crystal; system; theory; remark; result
MoOI* → MoO* + I* on the Si-terminated tetragonal MoSi2(112) surface; -; rev-vdW-DF2; this method puts whole depositions too far uphill; energy of reaction with all species adsorbed separately 0.27 eV
gaseous CrOCl; name: chlorooxochromium; ωB97M-V//ωB97X-D3(BJ); -; ΔE for anion relaxation from the neutral equilibrium structure -0.24 eV